We ran r2SCAN+SOC on Zn substituting for Ga in LaRu2Ga3 (P6/mmm) (1 in 18) and found that its density of states within about 0.4 eV of the Fermi level is 0.759 states/eV per atom.

We ran DFT (PBEsol) on the neutral iron vacancy in YFePdSi2 (I-4m2, no. 119) (25-atom supercell) and found that its density of states within about 0.4 eV of the Fermi level is 0.587 states/eV per atom.

When Zr4N5 (C2/m, no. 12) is calculated with HISS, the density of states within about 0.4 eV of the Fermi level is 0.171 states/eV per atom.

We ran HSE06 hybrid DFT on Sn6GaGe8C3 (P1, no. 1) (middle one of the dopant pairs) and found that its density of states within about 0.4 eV of the Fermi level is 0.092 states/eV per atom.

We ran r2SCAN+SOC on the neutral yttrium self-interstitial in Y6Au5Sn (Cmmm, no. 65) (36-atom supercell) and found that its density of states within about 0.4 eV of the Fermi level is 0.606 states/eV per atom.

We ran MS-B86bl on a neutral Mo vacancy (site 3 of 3) in W2Mo3AlN6 (P3m1) (48-atom cell) and found that its density of states within about 0.4 eV of the Fermi level is 0.534 states/eV per atom.

When gallium on the germanium site in Li2BaCd2Ge2 (R-3m, no. 166) (substituted fraction x = 1/8) is calculated with MS-B86bl, the density of states within about 0.4 eV of the Fermi level is 0.292 states/eV per atom.

When Hf3Pt (Pm-3n) is calculated with DFT-LDA, the density of states within about 0.4 eV of the Fermi level is 1.067 states/eV per atom.

We ran DFT (PBEsol) on La2Ni3PdAu3 (Cm, no. 8) and found that its density of states within about 0.4 eV of the Fermi level is 0.567 states/eV per atom.

We ran DFT (PBEsol) on O substituting for C (next to 6 V) in Nb5V3C3N5 (P3m1) (11.1% O) and found that its density of states within about 0.4 eV of the Fermi level is 0.440 states/eV per atom.

We ran DFT (PBEsol) on Ni3AuO (Pm-3m, no. 221) and found that its density of states within about 0.4 eV of the Fermi level is 1.373 states/eV per atom.

We ran HSE06+D3(BJ) on a neutral S vacancy (site 3 of 3) in Ta4MoS3Se7 (R3m) (45-atom cell) and found that its density of states within about 0.4 eV of the Fermi level is 0.398 states/eV per atom.

We ran HSE06 hybrid DFT on an atomically thin sheet of Pd5BiSe2 and found that its density of states within about 0.4 eV of the Fermi level is 0.303 states/eV per atom.

We ran HISS+SOC on ScNbFeSi2 (C2/m) and found that its density of states within about 0.4 eV of the Fermi level is 0.441 states/eV per atom.

When CaPtSiGe2 (I4mm, no. 107) is calculated with HSE06 hybrid DFT, the density of states within about 0.4 eV of the Fermi level is 0.259 states/eV per atom.

We ran HSE12s on platinum on the palladium site in YPd2Si2 (I4/mmm, no. 139) (10% Pt substitution) and found that its density of states within about 0.4 eV of the Fermi level is 0.358 states/eV per atom.

We ran DFT (PBEsol) on tantalum on the hafnium site in HfTiCu (P4/mmm, no. 123) (substituted fraction x = 1/8) and found that its density of states within about 0.4 eV of the Fermi level is 0.776 states/eV per atom.

We ran r2SCAN meta-GGA on Pd2Au5Hg2 (C2/m) and found that its density of states within about 0.4 eV of the Fermi level is 0.320 states/eV per atom.

We ran MVS on the neutral rhodium vacancy in MgRh2Ga4 (P4_2/mnm, no. 136) (28-atom supercell) and found that its density of states within about 0.4 eV of the Fermi level is 0.353 states/eV per atom.

We ran DFT (PBEsol) on iron on the cobalt site in Ru2CoAl3 (I4/mmm, no. 139) (25% Fe substitution) (remark: doubtful) and found that its density of states within about 0.4 eV of the Fermi level is 0.689 states/eV per atom.

We ran r2SCAN+rVV10 on W substituting for Sc in YSc2Pt9 (P4/mmm) (1 in 4) and found that its density of states within about 0.4 eV of the Fermi level is 0.469 states/eV per atom.

When a neutral Se vacancy in Zr5Pb3Se (P63/mcm) (36-atom cell) is calculated with r2SCAN+SOC, the density of states within about 0.4 eV of the Fermi level is 0.503 states/eV per atom.

When palladium on the tin site in Ti2Sn (P6_3/mmc, no. 194) (8.33% Pd substitution) is calculated with HSE06 hybrid DFT, the density of states within about 0.4 eV of the Fermi level is 0.569 states/eV per atom.

When TaNbC2 (P-6m2, no. 187) is calculated with HSE06 hybrid DFT (remark: doubtful), the density of states within about 0.4 eV of the Fermi level is 0.311 states/eV per atom.

When a neutral aluminum antisite on the cobalt site in Hf3RhCo2Al3 (P31m, no. 157) (27-atom supercell) is calculated with r2SCAN meta-GGA, the density of states within about 0.4 eV of the Fermi level is 0.517 states/eV per atom.

We ran DFT (PBEsol) on chromium on the platinum site (4-fold site) in Pt2Si (P31m, no. 157) (substituted fraction x = 1/18) and found that its density of states within about 0.4 eV of the Fermi level is 0.270 states/eV per atom, its spin polarisation near the Fermi level is 2.71 %, its net spin moment of the cell is 3.863 μB and its largest spin moment on one atom is 2.828 μB.

When zinc on the calcium site in CaCrF6 (R-3, no. 148) (substituted fraction x = 1/4) is calculated with DFT (PBEsol), the density of states within about 0.4 eV of the Fermi level is 0.512 states/eV per atom, the spin polarisation near the Fermi level is 100 %, the net spin moment of the cell is 8 μB and the largest spin moment on one atom is 1.700 μB.

When gallium on the germanium site in SrPdAgGe2 (I-4m2, no. 119) (substituted fraction x = 1/10) is calculated with r2SCAN meta-GGA, the density of states within about 0.4 eV of the Fermi level is 0.440 states/eV per atom.

We ran HSE06 hybrid DFT on a neutral gold antisite on the copper site in Pd2Au3Cu (C2/m, no. 12) (36-atom supercell) and found that its density of states within about 0.4 eV of the Fermi level is 0.266 states/eV per atom.

We ran r2SCAN meta-GGA on the neutral nitrogen vacancy (site 2 of 2) in Al4N2PAs (P3m1, no. 156) (32-atom supercell) and found that its density of states within about 0.4 eV of the Fermi level is 0.118 states/eV per atom.

We ran r2SCAN+rVV10 on cobalt on the silicon site (next to 3 Ge and 1 Sn) in Si2GeSn (R-3m, no. 166) (substituted fraction x = 1/16) and found that its density of states within about 0.4 eV of the Fermi level is 0.151 states/eV per atom.

We ran r2SCAN meta-GGA on Hf2WPb (P4/mmm, no. 123) and found that its density of states within about 0.4 eV of the Fermi level is 0.461 states/eV per atom.